{"compound": "step Al(CH3)2* + CuI* → Al(CH3)2I* + Cu* on θ-CuAl2(101) terminated by Al/Cu", "method": "rev-vdW-DF2", "Cu-I distance in the transition state (breaking bond) [Å]": 3.28, "Al-I distance in the transition state (forming bond) [Å]": 2.80, "magnitude of the transition state's imaginary frequency (rigid slab) [cm-1]": 17, "net Bader charge on the adsorbate in the transition state [e]": -1.00, "zero-point correction to the forward barrier [eV]": 0.01}